First-principles data

compound  system  method  remark  result
a-InGaZnO4 (cooling rate 270 K/ps)  In atom (neighbours O at 2.07, 2.08, 2.10, 2.20 and 2.26 Å; nearest metal Zn at 2.91 Å; 4.96 Å from the defect) at an O vacancy holding one H (charge 0; as H on metal; the missing O was bonded to 1 In and 3 Zn; nearest metals Zn at 1.9 Å, Zn at 2.1 Å, Zn at 2.3 Å, In at 2.5 Å and Ga at 3.7 Å)  HSE06 on r2SCAN geometries  a learned potential made the glass; the structure isn't a minimum in HSE06; this form is never the stable one in HSE06  l = 0 component of the spin population in the atom's PAW augmentation sphere 0.004 electrons; p-orbital spin population in the atom's PAW sphere 0.005 electrons; local d spin magnetization in the PAW sphere 0.002 electrons
glassy Ga2O3  O atom (neighbours Ga at 1.84 Å (which has 4 O), Ga at 1.92 Å (5 O), Ga at 1.98 Å (3 O); 3.33 Å from the defect) at an O vacancy holding one H (charge 0; as H on metal; the missing O was bonded to 3 Ga; nearest metals Ga at 1.7 Å, Ga at 2.5 Å, Ga at 2.7 Å, Ga at 3.2 Å and Ga at 3.7 Å)  LAK on r2SCAN geometries  a learned potential made the glass; this form is never the stable one in HSE06  l = 0 component of the spin population in the atom's PAW augmentation sphere 0.010 electrons; p-orbital spin population in the atom's PAW sphere 0.054 electrons
amorphous phase of In-Ga-Zn-O with 1:1:2 cation stoichiometry  Zn atom (neighbours O at 1.94, 1.96 and 1.98 Å; nearest metal Zn at 2.64 Å; 1.86 Å from the defect) with the most spin in its sphere at an O vacancy with one H 2.1 Å away (charge 0; as H on metal; the missing O was bonded to 1 In, 1 Ga and 2 Zn; the metals nearest to the vacant site are Zn at 1.6 Å, Zn at 1.9 Å, In at 2.2 Å, Ga at 3.0 Å and Ga at 3.5 Å)  HSE06 on r2SCAN geometries  a learned potential made the glass; it may ionize in a larger cell; this form is never the stable one in HSE06  l = 0 component of the spin population in the atom's PAW augmentation sphere 0.060 electrons; p-orbital spin population in the atom's PAW sphere 0.056 electrons; local d spin magnetization in the PAW sphere 0.007 electrons
amorphous indium-gallium oxide (1:2 In:Ga)  H atom (neighbours Ga at 1.66 Å (which has 4 O), In at 2.10 Å (6 O); nearest O at 2.53 and 2.60 Å) at an O vacancy holding one H (charge 0; as H on metal; the missing O was bonded to 2 In and 2 Ga; nearest metals Ga at 1.7 Å, Ga at 2.3 Å, In at 2.4 Å, In at 2.6 Å and Ga at 3.6 Å)  r²SCAN  a learned potential made the glass; it may ionize in a larger cell; this form is never the stable one in HSE06  l = 0 component of the spin population in the atom's PAW augmentation sphere 0.002 electrons
amorphous gallium-zinc oxide (1:1 Ga:Zn)  Ga atom (neighbours O at 1.83, 1.84, 1.85 and 1.86 Å; nearest metal Ga at 2.99 Å; 4.79 Å from the defect) at an O vacancy holding one H (charge 0; as H on metal; the missing O was bonded to 1 Ga and 3 Zn; nearest metals Zn at 1.8 Å, Ga at 1.9 Å, Zn at 1.9 Å, Zn at 2.0 Å and Zn at 3.7 Å)  HSE06 on r2SCAN geometries  a learned potential made the glass; it may ionize in a larger cell; this form is never the stable one in HSE06  l = 0 component of the spin population in the atom's PAW augmentation sphere 0.004 electrons; p-orbital spin population in the atom's PAW sphere 0.003 electrons; local d spin magnetization in the PAW sphere 0.001 electrons
amorphous gallium-zinc oxide (2:1 Ga:Zn)  O atom (neighbours Ga at 1.89 Å (which has 4 O), Ga at 1.95 Å (5 O), Ga at 1.98 Å (5 O); 3.2 Å from the defect) at an O vacancy holding one H (charge 0; as H on metal; the missing O was bonded to 2 Ga and 1 Zn; nearest metals Zn at 1.7 Å, Ga at 1.8 Å, Ga at 2.2 Å, Zn at 3.8 Å and Zn at 3.8 Å)  LAK on r2SCAN geometries  a learned potential made the glass; the structure isn't a minimum in HSE06; it may ionize in a larger cell; this form is never the stable one in HSE06  l = 0 component of the spin population in the atom's PAW augmentation sphere 0.009 electrons; p-orbital spin population in the atom's PAW sphere 0.058 electrons
amorphous phase of In-Ga-Zn-O with 1:3:6 cation stoichiometry  Ga atom (neighbours O at 1.83, 1.86 and 1.92 Å; H at 1.59 Å; nearest metal Zn at 3.02 Å; 1.59 Å from the defect) at an O vacancy holding one H (charge 0; as H on metal; the missing O was bonded to 2 Ga and 2 Zn; nearest metals Ga at 1.8 Å, Ga at 2.1 Å, Zn at 2.5 Å, Zn at 2.9 Å and Zn at 2.9 Å)  r²SCAN  a learned potential made the glass; this form is never the stable one in HSE06  l = 0 component of the spin population in the atom's PAW augmentation sphere 0.011 electrons; p-orbital spin population in the atom's PAW sphere 0.015 electrons; local d spin magnetization in the PAW sphere 0.001 electrons
amorphous phase of In-Ga-Zn-O with 3:1:1 cation stoichiometry  O atom (neighbours Ga at 1.91 Å (which has 3 O), Zn at 1.95 Å (4 O), In at 2.16 Å (6 O); 2.86 Å from the defect) at an O vacancy with one H 2.2 Å away (charge 0; as H on metal; the missing O was bonded to 2 In and 1 Ga; the metals nearest to the vacant site are In at 1.7 Å, Ga at 1.9 Å, In at 2.9 Å, Zn at 3.2 Å and In at 3.4 Å)  LAK on r2SCAN geometries  a learned potential made the glass; it may ionize in a larger cell; this form is never the stable one in HSE06  l = 0 component of the spin population in the atom's PAW augmentation sphere 0.011 electrons; p-orbital spin population in the atom's PAW sphere 0.081 electrons
amorphous phase of In-Ga-Zn-O with 1:1:4 cation stoichiometry  O atom (neighbours Zn at 1.88 Å (which has 4 O), In at 2.06 Å (3 O), In at 2.14 Å (5 O); 2.91 Å from the defect) at an O vacancy with one H 3.6 Å away (charge 0; as H on metal; the missing O was bonded to 2 In and 2 Zn; the metals nearest to the vacant site are In at 1.9 Å, In at 2.2 Å, Zn at 2.3 Å, Zn at 2.5 Å and In at 3.5 Å)  r²SCAN  a learned potential made the glass; it may ionize in a larger cell; this form is never the stable one in HSE06  l = 0 component of the spin population in the atom's PAW augmentation sphere 0.007 electrons; p-orbital spin population in the atom's PAW sphere 0.061 electrons
amorphous In-Ga-Zn oxide (In:Ga:Zn = 10:1:1)  In atom (neighbours O at 2.06, 2.10, 2.12, 2.15, 2.21 and 2.55 Å; nearest metal Zn at 2.92 Å; 7.58 Å from the defect) at an O vacancy holding one H (charge 0; as H on metal; the missing O was bonded to 3 In and 1 Ga; nearest metals Ga at 1.8 Å, In at 2.3 Å, In at 2.5 Å, In at 2.8 Å and In at 3.5 Å)  HSE06 on r2SCAN geometries  a learned potential made the glass; it may ionize in a larger cell; this form is never the stable one in HSE06  l = 0 component of the spin population in the atom's PAW augmentation sphere 0.001 electrons; p-orbital spin population in the atom's PAW sphere 0.000 electrons; local d spin magnetization in the PAW sphere 0.000 electrons
amorphous gallium-zinc oxide (1:2 Ga:Zn)  Zn atom (neighbours O at 1.92, 1.95, 2.04 and 2.23 Å; nearest metal Zn at 2.87 Å; 5.14 Å from the defect) at an O vacancy holding one H (charge 0; as H on metal; the missing O was bonded to 1 Ga and 3 Zn; nearest metals Ga at 1.7 Å, Zn at 2.0 Å, Zn at 2.8 Å, Zn at 3.1 Å and Ga at 3.5 Å)  LAK on r2SCAN geometries  a learned potential made the glass; the structure isn't a minimum in HSE06; it may ionize in a larger cell; this form is never the stable one in HSE06  l = 0 component of the spin population in the atom's PAW augmentation sphere 0.007 electrons; p-orbital spin population in the atom's PAW sphere 0.006 electrons; local d spin magnetization in the PAW sphere 0.005 electrons
amorphous indium-zinc oxide (1:2 In:Zn)  O atom (neighbours Zn at 1.95 Å (which has 4 O), Zn at 1.99 Å (4 O), Zn at 2.06 Å (4 O), In at 2.22 Å (4 O); 2.88 Å from the defect) at an O vacancy with one H 3.9 Å away (charge 0; as H on metal; the missing O was bonded to 1 In and 3 Zn; the metals nearest to the vacant site are In at 1.9 Å, Zn at 1.9 Å, In at 2.4 Å, In at 2.6 Å and Zn at 3.2 Å)  r²SCAN  a learned potential made the glass; it may ionize in a larger cell; this form is never the stable one in HSE06  l = 0 component of the spin population in the atom's PAW augmentation sphere 0.005 electrons; p-orbital spin population in the atom's PAW sphere 0.048 electrons
amorphous phase of In-Ga-Zn-O with 2:3:1 cation stoichiometry  O atom (neighbours Ga at 1.86 Å (which has 4 O), Ga at 1.87 Å (3 O), In at 2.35 Å (5 O); 3.45 Å from the defect) at an O vacancy holding one H (charge 0; as H on metal; the missing O was bonded to 3 In; nearest metals In at 2.0 Å, In at 2.1 Å, Ga at 2.4 Å, In at 2.6 Å and Ga at 3.1 Å)  LAK on r2SCAN geometries  a learned potential made the glass; it may ionize in a larger cell; this form is never the stable one in HSE06  l = 0 component of the spin population in the atom's PAW augmentation sphere 0.006 electrons; p-orbital spin population in the atom's PAW sphere 0.090 electrons
amorphous In-Ga-Zn oxide (In:Ga:Zn = 2:1:2)  O atom (neighbours In at 2.05 Å (which has 5 O), In at 2.07 Å (3 O), In at 2.19 Å (5 O); 2.92 Å from the defect) at an O vacancy with one H 3.3 Å away (charge 0; as H on metal; the missing O was bonded to 1 In, 1 Ga and 1 Zn; the metals nearest to the vacant site are In at 1.7 Å, Zn at 2.1 Å, In at 2.2 Å, Ga at 3.4 Å and In at 3.5 Å)  LAK on r2SCAN geometries  a learned potential made the glass; this form is never the stable one in HSE06  l = 0 component of the spin population in the atom's PAW augmentation sphere 0.004 electrons; p-orbital spin population in the atom's PAW sphere 0.080 electrons
amorphous phase of In-Ga-Zn-O with 1:4:1 cation stoichiometry  In atom (neighbours O at 2.02, 2.05, 2.10, 2.13 and 2.59 Å; nearest metal Ga at 3.15 Å; 7.07 Å from the defect) at an O vacancy holding one H (charge 0; as H on metal; the missing O was bonded to 1 In, 1 Ga and 1 Zn; nearest metals Zn at 2.3 Å, Ga at 2.4 Å, In at 2.6 Å, Ga at 2.9 Å and Zn at 3.1 Å)  r²SCAN  a learned potential made the glass; this form is never the stable one in HSE06  l = 0 component of the spin population in the atom's PAW augmentation sphere 0.002 electrons; p-orbital spin population in the atom's PAW sphere 0.001 electrons; local d spin magnetization in the PAW sphere 0.000 electrons